First-principles data

Compound; System; Theory; Remark; Result
fcc Cu(111)/N-terminated rocksalt TaN(111)/fcc Cu(111) heterostructure with a TaN thickness of 7 atomic planes; bottom layer first, near-coincidence cell with 13, 9 and 13 surface unit cells, strain no more than 1.5%, twist angles between neighbouring crystals' close-packed directions θ_1 = 14°, θ_2 = 14°, parallel lead orientations (no twin); RPBE; "the same calculation in r2SCAN missed its lab check; an idealized interface; a layer is distorted or partly rebuilt; counted to the lower form of the bare face"; "interfacial work of adhesion between TaN and the underlying Cu 0.74 J/m2; thermodynamic work of adhesion, upper copper on TaN 0.70 J/m2"
fcc Al(111)/N-terminated rocksalt TaN(111)/fcc Al(111) heterostructure with a TaN thickness of 7 atomic planes; bottom layer first, near-coincidence cell with 16, 13 and 16 surface unit cells, strain no more than 0.5%, twist angles between neighbouring crystals' close-packed directions θ_1 = 14°, θ_2 = 14°, parallel lead orientations (no twin); r²SCAN; "this method missed its lab check; an idealized interface; a layer is distorted or partly rebuilt; counted to the lower form of the bare face"; interfacial work of adhesion between TaN and the underlying Al 1.56 J/m2